Computed values

amorphous Ta2O5 surface bearing 4.7 OH groups per nm², reaction MoCl5 → MoCl4* + Cl* at a full inhibitor layer of aniline (bound by aniline + OH* → C6H6N* + H2O; 3.9 per nm²), less one molecule per cell,, lateral cell area: 1.27 nm² by HSE06-D3(BJ)//r2SCAN+rVV10 (remark: not checked against measurements; an unconfirmed saddle; one patch of a glass that a learned potential made; the adsorbed precursor is ionized, so this holds only at about one per cell; the slab has a lower form) → ΔE‡ (from the adsorbed state) 0.60 eV
α-cristobalite SiO2(101) with 4.9 single Si-OH groups per nm², reaction O-HfCl(OH)2* + H2O → O-Hf(OH)3* + HCl (co-reactant's ligand exchange; following O-H* + HfCl4 → O-HfCl3* + HCl and then O-HfCl3* + H2O → O-HfCl2(OH)* + HCl and then O-HfCl2(OH)* + H2O → O-HfCl(OH)2* + HCl; the grafted Hf is bonded to one O and one OH of the surface), 1.63 nm² slab cell by HSE06-D3(BJ)//r2SCAN+rVV10 (remark: r2SCAN+rVV10 missed its lab check on barriers; the saddle may be that of another motion) → transition-state energy relative to the adsorbed state 0.85 eV, ΔE_TS with reactants at infinite separation as reference 0.15 eV, E_a,rev (from adsorbed products) 0.10 eV, E_a,overall incl. desorption (largest energy increase from any state to a later one) 1.14 eV
clean (0001) facet of Ru, reaction Mo(cht)(CO)3 → Mo(cht)(CO)2* + CO* (Mo(cht)(CO)3 = tricarbonyl(cycloheptatriene)molybdenum), lateral cell area: 1.01 nm² by RPBE//r2SCAN+rVV10 (remark: r2SCAN+rVV10 missed its lab check on barriers; a higher saddle may lie on the way; a lower path may exist; the adsorbed molecule has a nearly broken bond) → ΔE‡ (from the adsorbed state) 0.47 eV
β-Si3N4(0001) with 6.0 surface NH2 and 6.0 surface NH species per square nanometre, reaction N-H* + Ru(EtCp)(dmpd) → N-Ru(EtCp)* + Hdmpd (first ligand exchange; dmpd = 2,4-dimethylpentadienyl), 1.50 nm² slab cell by RPBE//r2SCAN+rVV10 (remark: r2SCAN+rVV10 missed its lab check on barriers) → transition-state energy relative to the adsorbed state 2.74 eV, ΔE_TS with reactants at infinite separation as reference 3.04 eV, E_a,rev (from adsorbed products) 0.36 eV, E_a,overall incl. desorption (largest energy increase from any state to a later one) 3.04 eV
(111) surface of silicon with one Cl atop every top-layer Si atom, etch step (*Si)3SiCl + H2O(g) + H2O(g) → (*Si)3Si(OH) + HCl(g) + H2O(g) (H2O replacing Cl, with a second H2O as the proton's relay), lateral cell area of 1.15 nm² by RPBE//r2SCAN+rVV10 (remark: r2SCAN+rVV10 missed its lab check on barriers) → ΔE‡ relative to the adsorbed state 1.54 eV, saddle-point energy relative to the separated reactants 1.45 eV, reverse activation barrier relative to the adsorbed products 1.61 eV, E_a,overall (largest rise from any state to a later one, incl. desorption) 1.71 eV
SnF4(001), ligand transfer F* + Al(CH3)3 → CH3* + AlF(CH3)2, which hands CH3 to a top Sn atom (originally bonded to 6 F), lateral cell area of 1.65 nm² by rev-vdW-DF2//r2SCAN+rVV10 (remark: r2SCAN+rVV10 missed its lab check on barriers; a higher saddle may lie on the way; a lower path may exist; its electronic state is in doubt) → ΔE‡ relative to the adsorbed state 0.44 eV
otherwise H-covered Si(001)-2×1, reaction SiH2Cl2(g) → SiHCl2* + H* (dissociative adsorption) at the two atoms of one dimer (bare Ge and bare Ge), 2.36 nm² cell by RPBE//r2SCAN+rVV10 (remark: r2SCAN+rVV10 missed its lab check on barriers) → transition-state energy relative to the adsorbed state 0.61 eV, ΔE_TS with reactants at infinite separation as reference 0.73 eV, reverse barrier height E_b,rev 1.74 eV, ΔE‡_overall, largest rise from any state to a subsequent one 0.73 eV
amorphous Al2O3 with 7.2 OH per nm², carrying the product of MoCl5 → MoCl4* + Cl* (with one of the surface's O pulled off it and onto the Mo in the product's settled form, so that the unit has no bond to the surface), reaction MoOCl4* + H2 → MoHOCl3* + HCl, lateral cell area: 1.11 nm² by HSE06-D3(BJ)//r2SCAN+rVV10 (remark: not checked against measurements; one patch of a glass that a learned potential made; the precursor's own reaction is doubtful; the slab has a lower form) → ΔE‡ (from the adsorbed state) 1.04 eV, ΔE‡ relative to the separated reactants 0.96 eV, reaction energy before product desorption, relative to the separated reactants 0.72 eV, reaction energy from the separated reactants to the separated products 1.20 eV, desorption energy of the gaseous by-product 0.48 eV
bare Ge(100), with buckled dimers (p(2×2)), reaction SiMe3(NMe2) → SiMe3* + NMe2* (dissociative adsorption), 1.28 nm² cell by HSE06-D3(BJ)//r2SCAN+rVV10 (remark: r2SCAN+rVV10 missed its lab check on barriers) → transition-state energy relative to the adsorbed state 1.37 eV, ΔE_TS with reactants at infinite separation as reference -0.17 eV, reverse barrier height E_b,rev 1.44 eV, ΔE‡_overall, largest rise from any state to a subsequent one 1.37 eV
bare Pt(111), reaction Hacac → acac* + H* (by O-H scission; Hacac = acetylacetone (enol)), 1.07 nm² cell by RPBE//r2SCAN+rVV10 (remark: r2SCAN+rVV10 missed its lab check on barriers; its electronic state is in doubt) → ΔE‡ (from the adsorbed state) 0.51 eV, ΔE‡ relative to the separated reactants 1.07 eV
clean (111) facet of Cu, reaction phenol → OPh* + H* (by O-H scission), lateral cell area: 0.88 nm² by RPBE//r2SCAN+rVV10 (remark: r2SCAN+rVV10 missed its lab check on barriers) → ΔE‡ (from the adsorbed state) 1.27 eV, ΔE‡ relative to the separated reactants 1.92 eV
fluorinated (-111)-oriented slab of monoclinic ZrO2 with 18.0 × 10¹⁴ fluorine atoms per cm², ligand transfer F* + TiCl4 → Cl* + TiFCl3, which hands Cl to a top Zr atom (originally bonded to 5 F and 3 O), lateral cell area of 1.33 nm² by RPBE//r2SCAN+rVV10 (remark: r2SCAN+rVV10 missed its lab check on barriers; a higher saddle may lie on the way; a lower path may exist; the starting site has a lower form; the surface is metastable, as it has a lower form) → ΔE‡ relative to the adsorbed state -0.08 eV, saddle-point energy relative to the separated reactants 1.44 eV, reverse activation barrier relative to the adsorbed products 0.13 eV